{"formula": "bare TiN(100) versus amorphous Si3N4 with 4.3 NH2 and 4.3 NH per nm²", "case": "initial uptake of tricarbonyl(trimethylenemethane)ruthenium after the inhibitor benzenethiol (100 Pa; a layer with a one-molecule gap in each cell wherever it stays), precursor at 10 Pa", "xc": "transition-state theory on r²SCAN+rVV10 (no better than guessing on published processes)", "remark": "this method missed its lab check on sticking probabilities; first steps on ideal surfaces, not a film's selectivity; one patch of a glass that a learned potential made; the limits are for a further step that takes 1 s or no time; the slab has a lower form; this approach missed its lab check on selectivity; uptake on TiN(100) is rough", "lower limit of log10 of the uptake rate on TiN(100) over that on Si3N4 at 150 °C": -2.6, "lower limit of log10 of the uptake rate on TiN(100) over that on Si3N4 at 250 °C": -2.5, "lower limit of log10 of the uptake rate on TiN(100) over that on Si3N4 at 350 °C": -2.9, "log10 of the TiN(100)/Si3N4 uptake rate ratio, upper limit, at 150 °C": 1.4, "log10 of the TiN(100)/Si3N4 uptake rate ratio, upper limit, at 250 °C": 2.6, "log10 of the TiN(100)/Si3N4 uptake rate ratio, upper limit, at 350 °C": 1.3}